Calculated properties

Crystal  System  Method  Remark  (+1/0) charge transition level above the VBM of ZnO [eV]
an O vacancy near the interface of amorphous Al2O3 on ZnO(11-20)  2.3 Å into the amorphous Al2O3 from interface 2, at a site bonded to 3 Al  TASK  one site in one model; not converged with the cell's size; the same calculation in HSE06 missed its lab check  2.18